1. (010)-oriented orthorhombic WP2 surface, 11.1-Å-thick slab: PBEsol mean density of states in a window of roughly ±0.2 eV centred on EF 0.380 states/eV per atom
2. (0001)-oriented alpha-quartz GeO2 surface [P3_221], 11.4-Å-thick slab: HSEsol ionisation energy 9.7 eV
3. (100)-oriented SnCd2Te3 surface [I4/mmm], 6.6-Å-thick slab: LDA mean density of states in a window of roughly ±0.2 eV centred on EF 0.406 states/eV per atom
4. TiTaSi4 [Amm2]: PBEsol mean density of states in a window of roughly ±0.4 eV centred on EF 0.409 states/eV per atom